Calculated properties

Crystal, Theory, Result
rhombohedral ZnCO3(10-14) on a TiO2(100) (P42/mnm) substrate, r2SCAN+rVV10 with HSE06 band edges, band offset VBM(ZnCO3) − VBM(TiO2) -0.231 eV; band offset CBM(ZnCO3) − CBM(TiO2) 2.23 eV
cubic BaSnO3(100) on a tetragonal BaTiO3(100) substrate, r2SCAN+rVV10 with HSE06 band edges, band offset VBM(BaSnO3) − VBM(BaTiO3) -0.468 eV; band offset CBM(BaSnO3) − CBM(BaTiO3) -1.17 eV